monoclinic Nb5In2 in C2/m, (100) face, 14.9 Å film by GAM => mean density of states in a window of roughly ±0.2 eV centred on E_F 0.849 states/eV per atom
3R-calcium digermanide, (11-20) face, 9.9 Å film by r2SCAN+rVV10 => mean density of states in a window of roughly ±0.2 eV centred on E_F 0.519 states/eV per atom
Pr2CuO4 in I4/mmm by r2SCAN => mean density of states in a window of roughly ±0.2 eV centred on E_F 0.496 states/eV per atom, spin polarization near the Fermi level 83.18 %, maximum spin magnetic moment on a single atom 1.752 μ_B [measured: ordered moment 0.4 μB (for Cu, neutron scattering)]
monoclinic trivanadium tetrasulfide in C2/m, (110) face, 15.3 Å film by SCAN+rVV10 (remark: not the ground state; doubtful) => mean density of states in a window of roughly ±0.2 eV centred on E_F 0.294 states/eV per atom, spin polarization near the Fermi level 76.18 %, maximum spin magnetic moment on a single atom 1.994 μ_B
rhombohedral GeSi6C in R3m, (11-20) face, 7.4 Å film by BLYP => mean density of states in a window of roughly ±0.2 eV centred on E_F 0.208 states/eV per atom
cubic Sc2Ir6B in Fm-3m by PBEsol => mean density of states in a window of roughly ±0.2 eV centred on E_F 0.445 states/eV per atom, Voigt–Reuss–Hill shear modulus 146.5 GPa, E_VRH 372.9 GPa, single-crystal elastic constant C11 454.3 GPa, single-crystal elastic constant C12 183.5 GPa, single-crystal elastic constant C44 154.4 GPa
cubic manganese in Pm-3n, (111) face, 4.1 Å film by PBEsol (remark: doubtful) => mean density of states in a window of roughly ±0.2 eV centred on E_F 0.935 states/eV per atom, spin polarization near the Fermi level 44.82 %, maximum spin magnetic moment on a single atom 3.300 μ_B
monoclinic IrNiSe4 in C2/m, 2D sheet, 1 layer by r2SCAN-L => mean density of states in a window of roughly ±0.2 eV centred on E_F 0.576 states/eV per atom